Calculated properties

LaPt2Zn (space group No. 59) by DFT (r2SCAN) => field gradient Vzz (La) -8.68 ×10²¹ V/m², field gradient's asymmetry (La) 0.68, quadrupole coupling size (La) 43.2 MHz, highest NQR line (La) 8.81 MHz, field gradient Vzz (Zn) 5.91 ×10²¹ V/m², field gradient's asymmetry (Zn) 0.39
CsRbTiF6 (space group No. 149) by DFT (r2SCAN) => field gradient Vzz (Cs) 1.04 ×10²¹ V/m², field gradient's asymmetry (Cs) 0.00, quadrupole coupling size (Cs) 0.086 MHz, highest NQR line (Cs) 0.018 MHz, field gradient Vzz (Rb) 6.71 ×10²¹ V/m², field gradient's asymmetry (Rb) 0.00